DFT results

- Σ83 (119)[1-10] symmetric tilt grain boundary in fluorite CoSi2: PBEsol (remark: not checked against measurements; may include another fault beside the boundary; a lower structure may exist; may not be converged) W_sep 4.01 J m-2
- Σ3 (33-2)/(-1 -1 14) ATGB with a [1-10] tilt axis in bcc-Mo: r²SCAN (remark: not checked against measurements) W_sep 5.41 J m-2
- junction of two fcc Rh(001) electrodes with 6.9 Cl atoms per nm² between them, sequence from the lowest layer up, close-packed atomic rows parallel to each other: RPBE (remark: the same calculation in r2SCAN missed its lab check; an idealized interface; the parted faces rebuild) work of separation W_sep at the weakest plane 0.68 J m-2
- Σ37 (43-70)[0001] symmetric tilt grain boundary in hcp Ru: RPBE (remark: not checked against measurements; the work of separation may be too high; may not be converged; may depend on the cell's size) W_sep 5.06 J m-2
- (401) twin grain boundary of β-Ga2O3: HSE06 (remark: not checked against measurements) W_sep 1.31 J m-2
- [11-2] symmetric tilt Σ33(714) GB in body-centred cubic W: r²SCAN (remark: not checked against measurements) W_sep 5.02 J m-2
- (21-32)-twin boundary in A3-structured Zr: RPBE (remark: not checked against measurements) W_sep 2.57 J m-2
- (4-21) symmetric tilt boundary in a Σ21 [11-2] bicrystal of fcc Cu: PBEsol (remark: not checked against measurements) W_sep 3.08 J m-2
- (33-62) twin in WC-type MoP: r²SCAN (remark: not checked against measurements) W_sep 3.21 J m-2
- the fcc Ir(111) / 12.1 S atoms per nm² / fcc Ir(111) junction, listed from the bottom up, close-packed rows parallel, the two leads aligned: RPBE (remark: the same calculation in r2SCAN missed its lab check; an idealized interface; a small or negative work is unsure) work of separation W_sep at the weakest plane -0.66 J m-2
- Σ3 (112) twin boundary in B20 CoSi: PBEsol (remark: not checked against measurements) W_sep 4.28 J m-2
- Σ5 (210)[001] symmetric tilt grain boundary in CsCl-type RuAl: r²SCAN (remark: not checked against measurements) W_sep 3.83 J m-2